DFT results

r2SCAN with HSE06's shift run on amorphous Si95Al5 oxynitride with 30% N (remark: a learned potential made the glass) finished: calculated Tauc gap energy E_T = 5.31 eV, refractive index (633 nm) = 1.630
r2SCAN with HSE06's shift run on Al0.69Ba0.31O1.345 glass (remark: a learned potential made the glass) finished: calculated Tauc gap energy E_T = 5.53 eV, refractive index (633 nm) = 1.697
r2SCAN with HSE06's shift run on amorphous Si72Al22Zr6 oxide (remark: a learned potential made the glass) finished: calculated Tauc gap energy E_T = 6.10 eV, refractive index (633 nm) = 1.544
r2SCAN with HSE06's shift run on Si0.63B0.37O1.815 glass (remark: a learned potential made the glass) finished: calculated Tauc gap energy E_T = 8.31 eV, refractive index (633 nm) = 1.460
r2SCAN with HSE06's shift run on Ga21Sb39Te40 glass (remark: a learned potential made the glass; this method failed a lab check: Tauc gap, between like materials) finished: calculated Tauc gap energy E_T = 0.583 eV
r2SCAN with HSE06's shift run on Al0.72Pb0.28O1.36 glass (remark: a learned potential made the glass) finished: calculated Tauc gap energy E_T = 3.72 eV, refractive index (633 nm) = 1.900
r2SCAN with HSE06's shift run on Hf0.86Si0.14O2 glass (remark: a learned potential made the glass) finished: calculated Tauc gap energy E_T = 5.67 eV, refractive index (633 nm) = 1.995
r2SCAN with HSE06's shift run on Ga20Ge18S62 glass (remark: a learned potential made the glass; this method failed a lab check: Tauc gap, between like materials) finished: calculated Tauc gap energy E_T = 2.49 eV